Si(100)-(2×1), with one Br on each dimer atom, one impact of a neutral 15 eV Ar atom, incident along the normal, aimed at a point 0.1 Å from the middle of the widest gap between the top atoms, on a line that passes 1.90 Å from Si 1.2 Å below the top and 0.15 Å from Si 2.5 Å below the top, slab at 0 K, at the moment of the greatest force on the projectile / PBEsol on r²SCAN geometries (remark: not checked against measurements; one trajectory, not a mean) / potential energy referenced to the undisturbed surface and a distant projectile: 8.30 eV
isolated Ar⁰–Cd⁰ atom pair, pair energy minus the sum of the isolated-atom energies, lowest state found / scalar-relativistic ωB97M-V (remark: not checked against measurements) / V(r = 0.7 Å): 544.7 eV / V(r = 0.8 Å): 326.2 eV / V(r = 0.9 Å): 203.4 eV / V(r = 1 Å): 132.5 eV / V(r = 1.1 Å): 89.14 eV / V(r = 1.2 Å): 61.16 eV
amorphous HfO₂ with 6.7 OH/nm², reaction C2H3O2* + H2 → AcOH + H* at a full inhibitor layer of acetic acid (bound by AcOH + OH* → C2H3O2* + H2O; 6.7 per nm²), 1.19 nm² surface unit cell, gas-phase pressure of 10 Pa / transition-state theory on HSE06-D3(BJ)//r²SCAN+rVV10 (remark: r2SCAN+rVV10 missed its lab check on layers' densities and losses; one patch of a glass that a learned potential made; with estimated vibrations) / −kB d ln k_des/d(1/T) of the gaseous product at 250 °C: 0.56 eV / log10 of the desorption rate constant of the gaseous product in s⁻¹ at 250 °C: 11.4
reaction Ni(dmap)* + O* → Ni(CH3N(CH3)CH2C(CH3)O)* + OH* on Ni(111), dmap: 1-dimethylamino-2-propoxide / RPBE//rev-vdW-DF2 (remark: this method puts whole depositions too far uphill) / energy of reaction with all species adsorbed separately: 0.23 eV
scission of chemisorbed CH₃CO into adsorbed CH₃C and adsorbed O on CsCl-type RuSi(110) with Ru/Si termination / harmonic transition-state theory on rev-vdW-DF2 (remark: this method missed its lab check on barriers) / log10 k_fwd (s⁻¹) at 200 °C: 0.5 / log10 k_fwd (s⁻¹) at 300 °C: 2.5 / log10 k_fwd (s⁻¹) at 400 °C: 3.9 / log₁₀(k_−1/s⁻¹), reverse step, per site with θ = 1 for each reacting adsorbate, T = 300 °C: 1.3
1T-hafnium disulfide, Taᵢ / HSE06 (remark: a lower state may be missing; spin-orbit coupling matters here, and is left out; a less sure level; may be too deep; less sure for a partly filled d or f shell; this method missed its lab check) / (+/0) defect level above the top of the valence band: 1.76 eV / (+/0) defect level below the bottom of the conduction band: 0.07 eV
hexagonal lanthanum oxide (space group P3̄m1), Sb_{La}, lowest formation energy configuration for each q / r2SCAN (remark: not checked against measurements) / lowest principal value of the force dipole tensor at defect charge q = -2, Fermi level at the top of the valence band (positive when it dilates the crystal): 8.0 eV / median eigenvalue of Pij for q = -2 and EF = Ev (positive = lattice expansion): 17.5 eV / largest principal value of the elastic dipole tensor in charge state -2 with the Fermi level at the VBM (positive for lattice expansion): 22.8 eV
gaseous [La(OEt)3]2 / PBE0-D3(BJ) / shortest La-O bond length (center to ligand): 2.153 Å / longest La–O distance from central atom to ligand: 2.426 Å / intrinsic atomic orbital (IAO) charge of the central La atom: 1.26 e / Bader partial charge on the La centre: 2.20 e / distance between the two central atoms: 3.836 Å